According to DFT (r2SCAN), an O vacancy with 2 N in place of 2 O beside it near the interface of orthorhombic HfO2(100) on amorphous SiO2 (depth into orthorhombic HfO₂ from interface 1: 0.3 Å) (remark: one site in one model; the defect moves or rebonds away from this site; includes a wider rearrangement of the stack; the same calculation in HSE06 missed its lab check) has a defect charge transition energy (+3/0) above the valence band edge of orthorhombic HfO₂ of 0.99 eV and a defect charge transition energy (0/-2) above the valence band edge of orthorhombic HfO₂ of 4.41 eV.

According to DFT (r2SCAN), interstitial H near the interface of orthorhombic HfO2(100) on amorphous Al2O3 (6.3 Å into the orthorhombic HfO2 from interface 2, bonded to 1 O at charge +1, bonded to 2 Hf at charge -1) (remark: one site in one model; a metastable level in HSE06; the H stays a proton, with its electrons on the stack's own atoms; the same calculation in HSE06 missed its lab check) has a defect charge transition energy (0/-1) above the valence band edge of orthorhombic HfO₂ of 1.65 eV.